DFT results

At the PBE0-D3(BJ)//ωB97X-D3(BJ) level, dissociative electron attachment to gas-phase SnF(NH2)3 producing SnF(NH2)2⁻ and NH2 (remark: not checked against measurements) shows a thermochemical reaction threshold ΔE(0 K) of 0.52 eV.

At the CCSD(T)//ωB97X-D3(BJ) level, the process SiCl2BrI(g) + e⁻ → SiCl2Br(g) + I⁺(g) + 2e⁻ (remark: not checked against measurements) shows a thermochemical reaction threshold ΔE(0 K) of 13.27 eV.

According to r2SCAN-D4//ωB97X-D3(BJ), the gas-phase dissociative electron attachment e⁻ + Zr(NMe2)2 → Zr(NMe2)⁻ + NMe2 (remark: not checked against measurements; a ground state's spin is unsure) has a thermochemical reaction threshold ΔE(0 K) of 3.25 eV.

According to PBE0-D3(BJ)//ωB97X-D3(BJ), dissociative electron attachment to gas-phase AlF3(C2H4) producing AlF3⁻ and C2H4 (remark: not checked against measurements) has a thermochemical reaction threshold ΔE(0 K) of -0.33 eV.

According to r2SCAN-D4//ωB97X-D3(BJ), the gas-phase ion-pair formation e⁻ + MoFCl3 → MoFCl2⁺ + Cl⁻ + e⁻ (remark: not checked against measurements) has a thermochemical reaction threshold ΔE(0 K) of 8.93 eV.

At the B2GP-PLYP-D3(BJ)//ωB97X-D3(BJ) level, the gas-phase dissociative electron attachment e⁻ + CuCl(vtms) → Cu(vtms)⁻ (as loosely held pieces) + Cl (vtms: vinyltrimethylsilane) (remark: not checked against measurements) shows a thermochemical reaction threshold ΔE(0 K) of 4.27 eV.

According to PBE0-D3(BJ)//ωB97X-D3(BJ), the gas-phase dissociative ionization e⁻ + SnCl3(OtBu) → SnCl2(OtBu) + Cl⁺ + 2 e⁻ (remark: not checked against measurements) has a thermochemical reaction threshold ΔE(0 K) of 16.50 eV.

At the ωB97M-V//ωB97X-D3(BJ) level, the gas-phase dissociative electron attachment e⁻ + APTES → Si(OEt)3 + NH2CH2CH2CH2⁻ (parent molecule: (3-aminopropyl)triethoxysilane) (remark: not checked against measurements) shows a thermochemical reaction threshold ΔE(0 K) of 3.94 eV.

At the r2SCAN-D4//ωB97X-D3(BJ) level, the gas-phase dissociative ionization e⁻ + iPr-fmd → (CH3)2CHNCNCH(CH3)2 + H⁺ + 2 e⁻ (parent molecule: the neutral radical of the N,N'-diisopropylformamidinato ligand) (remark: not checked against measurements) shows a thermochemical reaction threshold ΔE(0 K) of 15.10 eV.

At the ωB97M-V//ωB97X-D3(BJ) level, the gas-phase dissociative ionization e⁻ + SiMe2(SH) → SiMe2⁺ + SH + 2 e⁻ (remark: not checked against measurements) shows a thermochemical reaction threshold ΔE(0 K) of 10.49 eV.

According to ωB97M-V//ωB97X-D3(BJ), the gas-phase dissociative electron attachment e⁻ + SnCl3(SMe) → SnCl3 + SMe⁻ (remark: not checked against measurements) has a thermochemical reaction threshold ΔE(0 K) of 0.94 eV.

At the ωB97M-V//ωB97X-D3(BJ) level, the gas-phase ion-pair formation e⁻ + ZnH(NEtMe) → Zn(NEtMe)⁺ + H⁻ + e⁻ (remark: not checked against measurements) shows a thermochemical reaction threshold ΔE(0 K) of 9.95 eV.

According to CCSD(T)//ωB97X-D3(BJ), the gas-phase ion-pair formation e⁻ + PMe2(NCO) → PMe(NCO)⁺ + CH3⁻ + e⁻ (remark: not checked against measurements) has a thermochemical reaction threshold ΔE(0 K) of 10.83 eV.

At the PBE0-D3(BJ)//ωB97X-D3(BJ) level, the gas-phase ion-pair formation e⁻ + GeMeI → GeMe⁺ + I⁻ + e⁻ (remark: not checked against measurements) shows a thermochemical reaction threshold ΔE(0 K) of 7.00 eV.

At the PBE0-D3(BJ)//ωB97X-D3(BJ) level, the gas-phase ion-pair formation e⁻ + TeMe2 → TeMe⁻ + CH3⁺ + e⁻ (remark: not checked against measurements) shows a thermochemical reaction threshold ΔE(0 K) of 10.58 eV.

According to PBE0-D3(BJ)//ωB97X-D3(BJ), the process SiFI2(g) + e⁻ → SiFI(g) + I⁺(g) + 2e⁻ (remark: not checked against measurements) has a thermochemical reaction threshold ΔE(0 K) of 11.99 eV.

According to CCSD(T)//ωB97X-D3(BJ), the gas-phase dissociative electron attachment e⁻ + BCl3(NHMe2) → BCl2(NHMe2)⁻ (as loosely held pieces) + Cl (remark: not checked against measurements) has a thermochemical reaction threshold ΔE(0 K) of 4.63 eV.

At the PBE0-D3(BJ)//ωB97X-D3(BJ) level, the gas-phase ion-pair formation e⁻ + Mg(NH2)(NEt2) → Mg(NEt2)⁺ (rearranged) + NH2⁻ + e⁻ (remark: not checked against measurements) shows a thermochemical reaction threshold ΔE(0 K) of 9.52 eV.

According to CCSD(T)//ωB97X-D3(BJ), I atom elimination from RhI3 upon gas-phase electron capture to leave the RhI2⁻ anion (remark: not checked against measurements; some of this molecule's thresholds have a large triples correction; includes a large, rough spin-orbit shift; a ground state's spin is unsure) has a thermochemical reaction threshold ΔE(0 K) of -1.83 eV.

At the B2GP-PLYP-D3(BJ)//ωB97X-D3(BJ) level, the gas-phase dissociative ionization e⁻ + SeCl(OMe) → SeCl⁺ + OCH3 + 2 e⁻ (remark: not checked against measurements) shows a thermochemical reaction threshold ΔE(0 K) of 11.59 eV.

At the r2SCAN-D4//ωB97X-D3(BJ) level, the gas-phase ion-pair dissociation e⁻ + BCl(OH2) → B(OH2)⁺ + Cl⁻ + e⁻ (remark: not checked against measurements) shows a thermochemical reaction threshold ΔE(0 K) of 7.92 eV.

According to ωB97M-V//ωB97X-D3(BJ), e + IrO2(OH) → OH + IrO2+ + 2e (dissociative ionization, gas phase) (remark: not checked against measurements) has a thermochemical reaction threshold ΔE(0 K) of 14.07 eV.

At the ωB97M-V//ωB97X-D3(BJ) level, e + CF3CH2I → CH2I + CF3+ + 2e (dissociative ionization, gas phase) (parent molecule: 1,1,1-trifluoro-2-iodoethane) shows a thermochemical reaction threshold ΔE(0 K) of 13.09 eV.

At the PBE0-D3(BJ)//ωB97X-D3(BJ) level, the gas-phase ion-pair dissociation e⁻ + ReBr2 → ReBr⁺ + Br⁻ + e⁻ (remark: not checked against measurements) shows a thermochemical reaction threshold ΔE(0 K) of 8.45 eV.